DFT results

Calculations on WCo4Al3 [I4/mmm] with r²SCAN yield a net magnetization of 0.38 Bohr magnetons per atom.
With SCAN+rVV10, we obtain for Fe4CoSn2 [R-3m] a net magnetization of 1.68 Bohr magnetons per atom.
Calculations on hexagonal UCoGe [P6$_{3}$/mmc, no. 194] with DFT-LDA yield a net magnetization of 0.45 Bohr magnetons per atom. In experiments on UCoGe (Pnma), the saturation moment per atom is 0.017 μB.
With HISS, we obtain for Mn3Sn [P63/mmc] (+2.4% shear strain between [0001] and [1-100]) a net magnetization of 2.79 Bohr magnetons per atom.
With GAM, we obtain for Ba2DySbO6 [Fm-3m] a net magnetization of 0.50 Bohr magnetons per atom.
With SOGGA, we obtain for cubic K$_{2}$NaUI$_{6}$ [Fm$\bar{3}$m, no. 225] a net magnetization of 0.30 Bohr magnetons per atom.
With HSE, we obtain for rhombohedral Ti$_{4}$MnSe$_{8}$ [R$\bar{3}$m, no. 166] a net magnetization of 0.38 Bohr magnetons per atom.
Calculations on hexagonal Mn$_{2}$Cu$_{3}$Ge [P6$_{3}$/mmc, no. 194] with MS2 (remark: not the ground state) yield a net magnetization of 1.35 Bohr magnetons per atom.